{"formula": "monoclinic Na2CO3", "case": "+3% biaxial strain parallel to (010)", "xc": "HSE06@PBE", "calculated Eg [eV]": 5.41}
{"formula": "tetragonal Nb2S5", "sg": "No. 139", "case": "pressurized to 4 GPa", "xc": "PBE", "calculated Eg [eV]": 0.00}
{"formula": "orthorhombic ordered Hf0.25Ti0.75O2", "sg": "No. 21", "case": "-3% biaxial strain parallel to (001)", "xc": "HSE06", "calculated Eg [eV]": 3.63}
{"formula": "orthorhombic WTiO5", "sg": "No. 38", "case": "ε_[001] = +1.5%, uniaxial", "xc": "PBE", "calculated Eg [eV]": 0.00}
{"formula": "orthorhombic GaBN2", "sg": "No. 25", "case": "pressurized to 4.5 GPa", "xc": "GW (G0W0 from PBE)", "calculated Eg [eV]": 3.53}
{"formula": "MgCd2Zn3Se6", "sg": "P31m", "case": "+2.4% uniaxial strain along [1-100], other dimensions held", "xc": "mBJ", "calculated Eg [eV]": 2.59}
{"formula": "monoclinic PtVTe4", "sg": "No. 10", "case": "pressurized to 6 GPa", "xc": "r2SCAN+rVV10", "calculated Eg [eV]": 0.00}
{"formula": "CdMnSeTe", "sg": "R3m", "xc": "PBE", "remark": "not the ground state", "calculated Eg [eV]": 0.59}
{"formula": "HfCoNi2Si4", "sg": "Pm", "case": "-1% uniaxial strain along [100]", "xc": "PBEsol", "calculated Eg [eV]": 0.00}
{"formula": "rhombohedral GaTe", "sg": "No. 160", "xc": "PBE", "calculated Eg [eV]": 0.21, "expt.": "GaTe (C2/m): band gap 1.69 eV (298 K)"}
{"formula": "zinc-blende Si0.5Ge0.5", "case": "shear strain of +3.38% between the [110] and [001] directions", "xc": "PBEsol", "calculated Eg [eV]": 0.26, "expt.": "Si0.5Ge0.5 (alloy, amorphous): optical gap 1.43 eV (film, hydrogenated a-Si,Ge:H, about 50 at.% Ge, magnetron sputtered, Tauc plot)"}
{"formula": "monoclinic Sc3InO6", "sg": "No. 6", "xc": "GW (G0W0 from PBEsol)", "calculated Eg [eV]": 4.17}